Simulation summary

Crystal & Space group & System & Theory & Remark & ⁵¹V HFC tensor eigenvalue with the smallest absolute value [MHz] & A(⁵¹V) principal value (second largest in magnitude) [MHz] & Largest-magnitude principal value of the ⁵¹V hyperfine tensor [MHz] & ⁵¹V isotropic HFCC (core polarisation only) [MHz] \\
\hline
monoclinic InGaZnO₄ & No. 10 & vanadium atom occupying a Ga lattice site, Ga and Zn ordered in rows, charge 0, spin 1, about Cs symmetry, nucleus: V with 5 O at 1.89 to 2.14 Å, part of the defect and with the most spin & hybrid DFT (HSE06) & transition-metal guests' couplings missed their lab check; the orbital term is left out, and may be large & -53.5 & -153 & -160 & -235 \\